According to LAK on r2SCAN geometries, an O atom (bonded to 2 In and 2 Zn; 2.88 Å from the defect) at interstitial H (charge -1; as H on metal; nearest metals Zn at 1.6 Å, Ga at 2.0 Å, Zn at 2.2 Å, Zn at 2.8 Å and Ga at 2.9 Å) in a-InGaZnO4 model prepared by cooling at 3 K/ps (remark: such values missed their lab check; a learned potential made the glass; usually not the lowest form at this charge) has a quadrupole coupling C_Q of ¹⁷O of 3.53 MHz. At the DD-PBE0 level, nitrogen substituting for oxygen in amorphous indium gallium zinc oxide (In:Ga:Zn = 5:1:3) (oxygen site, original nearest neighbors: Zn 1.99 Å, In 2.05 Å, In 2.09 Å) (remark: a learned potential made the glass; not checked against measurements, and a related check on crystals missed; one site in one model) shows a reaction energy of filling the O vacancy (negative if favourable) (from ½N2, charge 0 when empty and -1 when filled, Fermi level at the conduction band minimum) of 1.56 eV and a reaction energy of filling the O vacancy (negative if favourable) (from ½N2, charge +2 when empty and -1 when filled, Fermi level at the conduction band minimum) of 0.88 eV.